rhombohedral magnesium zinc selenide (MgZn4Se5) (space group R-3m) was studied in r²SCAN, where its cell volume per atom equals 19.1 Å3/atom.
Within DD-RSH-CAM, rhombohedral Mg2Be2Se3Te (space group R3m) is found to have a theoretical bandgap of 2.65 eV.
cubic intermetallic YAg4Ga (space group F-43m) was studied in SevenNet-l3i5 (machine-learned potential) (remark: without LO-TO splitting), where its highest-frequency Γ mode without LO–TO splitting equals 233 cm-1.
Within HSE, triclinic intermetallic CuIn (space group P-1) (at the lattice parameters of AuIn) is found to have an electronic density of states near the Fermi level (within about 0.2 eV) of 0.294 states/eV per atom and a mean Fermi velocity ⟨vF⟩ of 10.74 10⁵ m/s.